* (0001) graphite surface, one impact of a neutral 36 eV Ar atom, incident along the normal, on a line that passes 0.70 Å from C at the top and 0.72 Å from C at the top, slab at 0 K, at the moment of the greatest force on the projectile: PBEsol on r²SCAN geometries (remark: not checked against measurements; one trajectory, not a mean) potential energy (relative to the slab at rest and the projectile far away) 15.69 eV
* fluorinated m-HfO$_{2}$($\bar{1}$11) (18.3 F/nm²), one impact of a neutral 35 eV Ar atom, incident along the normal, on a line that passes 1.14 Å from F 1.0 Å above the top and 1.30 Å from Hf 0.5 Å below the top, slab at 0 K, at the moment of the greatest force on the projectile: r2SCAN (remark: not checked against measurements; one trajectory, not a mean) potential energy (relative to the slab at rest and the projectile far away) 7.29 eV
* clean Si(100) (p(2×2), buckled dimers), one impact of a neutral 50 eV Ar atom, incident at 55° from the normal, on a line that passes 0.80 Å from Si at the top and 1.31 Å from Si 1.4 Å below the top, slab at 0 K, at the moment of the greatest force on the projectile: PBEsol on r²SCAN geometries (remark: not checked against measurements; one trajectory, not a mean) potential energy (relative to the slab at rest and the projectile far away) 12.53 eV
* bare W(100), one impact of a neutral 15 eV He atom, incident along the normal, on a line that passes 0.35 Å from W 1.5 Å below the top and 1.87 Å from W 3.1 Å below the top, slab at 0 K, at the moment of the greatest force on the projectile: r2SCAN (remark: not checked against measurements; one trajectory, not a mean) potential energy (relative to the slab at rest and the projectile far away) 13.19 eV
* clean (111)-oriented platinum surface, one impact of a neutral 14.3 eV Xe atom, at peak projectile force in an impact at 45° to the surface normal on a slab at 0 K, incoming line at perpendicular distances of 1.63 and 1.95 Å from two uppermost Pt atoms: PBEsol on r²SCAN geometries (remark: not checked against measurements; one trajectory, not a mean) potential energy (relative to the slab at rest and the projectile far away) 4.23 eV